First-principles data

rev-vdW-DF2 on r2SCAN+rVV10 geometries gives one He atom in hydrogenated amorphous SiCN with 39 atomic percent hydrogen (simulated as Si₃₆N₂₂C₂₈H₅₄) (lowest-energy site in one cell, centered 2.68 Å from the nearest atom of the pristine glass, shortest contact He–H 2.68 Å) (remark: not checked against measurements; the glass is a bond-switching model) a gas insertion energy E_ins (w.r.t. the free gas, negative for binding) of -0.05 eV. r2SCAN on r2SCAN+rVV10 geometries gives one Xe atom in organosilicate glass (SiCOH) with one methyl group to each Si (modelled as Si22C22O33H66) (at one cell's lowest site, centred 1.34 Å from the nearest atom of the undisturbed glass, closest contact Xe to H 3.19 Å) (remark: not checked against measurements; the glass is a bond-switching model) a gas insertion energy E_ins (w.r.t. the free gas, negative for binding) of 0.15 eV. r2SCAN meta-GGA predicts that an interstitial Cu in 42% H a-SiC:H (charge state 0, averaged over the lowest-energy site in each cell) (remark: not checked against measurements; the glass is a bond-switching model) has an E_sol vs. bulk Cu of 1.78 eV and a solution energy referenced to the isolated Cu atom of -2.12 eV. rev-vdW-DF2 on r2SCAN+rVV10 geometries predicts that one Ar atom in amorphous sp²-BN (lowest-energy site in one cell, centered 3.17 Å from the nearest atom of the pristine glass, shortest contact Ar–B 3.17 Å) (remark: not checked against measurements; the glass is a bond-switching model) has a gas insertion energy E_ins (w.r.t. the free gas, negative for binding) of -0.34 eV. DD-PBE0 on r2SCAN geometries gives an extra Ru atom in organosilicate glass (SiCOH) with one methyl group to each Si (charge -1, Fermi level at mid-gap, mean over cells' lowest sites) (remark: not checked against measurements; the glass is a bond-switching model) a solution energy referenced to the isolated Ru atom of 1.59 eV. PBEsol on r2SCAN geometries predicts that In on Ti's site in TiSi2 (Fddd) (remark: not checked against measurements) has a dissolution energy of In with elemental bulk In and Ti as reference states of 4.29 eV. r2SCAN meta-GGA predicts that one fluorine atom captured by a single vacancy in copper (Fm-3m) (fluorine uptake from HF with H₂ evolution, at a site bordered by 12 Cu, counting the cost of creating the vacancy) (remark: not checked against measurements) has a solution energy E_sol excluding zero-point energy of 2.09 eV. r2SCAN+rVV10 predicts that one Cl2 molecule in amorphous Si4O5N2 (at one cell's lowest site, centred 2.72 Å from the nearest atom of the undisturbed glass, closest contact Cl to O 2.82 Å) (remark: not checked against measurements; a learned potential made the glass; for the intact gas, which may also react with the glass) has a gas insertion energy E_ins (w.r.t. the free gas, negative for binding) of 0.04 eV and a ΔZPE of dissolution of 0.04 eV. r2SCAN meta-GGA gives an extra Al atom in silicon-rich hydrogenated amorphous silicon nitride (SiN:H) with 13% H (charge +1, Fermi level at mid-gap, mean over cells' lowest sites) (remark: not checked against measurements; the glass is a bond-switching model) an E_sol vs. bulk Al of 0.30 eV and a solution energy referenced to the isolated Al atom of -3.28 eV. optB86b-vdW on r2SCAN geometries predicts that cobalt on the carbon site in molybdenum monocarbide (P-6m2) (remark: not checked against measurements) has a solution energy of Co relative to bulk Co and diamond of 4.81 eV. r2SCAN meta-GGA predicts that the bound B–vacancy pair, with the vacancy on the C site, in tantalum carbide (Fm-3m) (B with 6 Ta neighbors, incl. vacancy formation, μ_B from α-B, μ_C from elemental C) (remark: not checked against measurements) has a solution energy E_sol excluding zero-point energy of -0.04 eV. PBEsol on rescaled r2SCAN geometries gives C trapped at a vacancy in Ir (Fm-3m) (C next to 5 Ir, including the vacancy's formation, C taken from CH4 with release of H2) (remark: not checked against measurements) a solution energy E_sol excluding zero-point energy of 4.70 eV and a solution energy including r2SCAN zero-point energy of 4.16 eV. r2SCAN meta-GGA gives the bound O–vacancy pair, with the vacancy on the Al site, in trinickel aluminide (Pm-3m) (O coordinated by 4 Ni and 1 Al, vacancy formation energy included, O from H₂O releasing H₂, removed Al referenced to elemental Al) (remark: not checked against measurements; run without spin, though r2SCAN would give the crystal moments) a solution energy E_sol excluding zero-point energy of 4.81 eV and an E_sol (with ZPE) of 4.59 eV. PBEsol on r2SCAN geometries gives W_i in amorphous Ta₇₅Si₂₅ (relaxation started from the biggest holes in the network, averaged over sites) (remark: not checked against measurements; a learned potential made the glass) an E_sol vs. bulk W of 1.43 eV. RPBE on r2SCAN geometries gives Sn on Ti's site in Ti5Si3 (P63/mcm) (the lowest of the inequivalent sites) (remark: not checked against measurements) a dissolution energy of Sn with elemental bulk Sn and Ti as reference states of 2.11 eV. r2SCAN meta-GGA predicts that sulfur at an interstitial site in rhodium (Fm-3m) (most favorable position, S 6-fold coordinated by Rh, with respect to S in gaseous S₂) (remark: not checked against measurements) has a solution energy E_sol excluding zero-point energy of 1.28 eV and an E_sol (with ZPE) of 1.34 eV. PBEsol on r2SCAN geometries gives an extra Ir atom in amorphous W39Si23N38 (relaxed from the largest voids, mean over sites) (remark: not checked against measurements; a learned potential made the glass; the glass settled further at some sites) an E_sol vs. bulk Ir of 0.19 eV. PBEsol on rescaled r2SCAN geometries predicts that B trapped at a vacancy of Al in RhAl (Pm-3m) (B next to 4 Rh and 1 Al, including the vacancy's formation, B taken from α-rhombohedral B, removed Al referred to the pure element) (remark: not checked against measurements) has a solution energy E_sol excluding zero-point energy of 3.01 eV. optB86b-vdW on r2SCAN geometries predicts that platinum on the aluminum site in nickel monoaluminide (Pm-3m) (remark: not checked against measurements) has a dissolution energy of Pt with elemental bulk Pt and Al as reference states of 0.67 eV. rev-vdW-DF2 on r2SCAN+rVV10 geometries gives one NH3 molecule in phosphosilicate glass (P/Si molar ratio 0.125, simulated as Si₃₂P₄O₇₄) (lowest-energy site in one cell, centered 2.26 Å from the nearest atom of the pristine glass, shortest contact N–Si 2.00 Å) (remark: not checked against measurements; the glass is a bond-switching model) a gas insertion energy E_ins (w.r.t. the free gas, negative for binding) of -0.76 eV. r2SCAN+rVV10 on r2SCAN geometries gives an interstitial Ni atom in amorphous hydrogenated silicon carbonitride, a-SiCN:H, containing 39 at.% H (charge state +1, EF at midgap, averaged over the lowest-energy site of each cell) (remark: not checked against measurements; the glass is a bond-switching model; the glass settled further in some cells) an E_sol vs. bulk Ni of 2.29 eV and a solution energy referenced to the isolated Ni atom of -2.56 eV. optB86b-vdW on r2SCAN geometries predicts that cobalt at an interstitial site in tantalum nitride (P-6m2) (remark: not checked against measurements) has an impurity formation energy of Co with μ_Co = E_bulk(Co) of 6.33 eV. r2SCAN meta-GGA predicts that tin at an interstitial site in TiAlN₂ (I4₁/amd) (alloy with an ordered atomic arrangement) (remark: not checked against measurements; a lower, disordered structure isn't counted; it pushes an atom of Al off its site) has an impurity formation energy of Sn with μ_Sn = E_bulk(Sn) of 14.62 eV. r2SCAN meta-GGA gives the bound F–vacancy pair, with the vacancy on the N site, in titanium nitride (Fm-3m) (F adjacent to 6 Ti and 12 N, including the cost of creating the N vacancy, relative to gas-phase F₂ and pure nitrogen) (remark: not checked against measurements) a solution energy E_sol excluding zero-point energy of -0.29 eV and an E_sol (with ZPE) of -0.28 eV.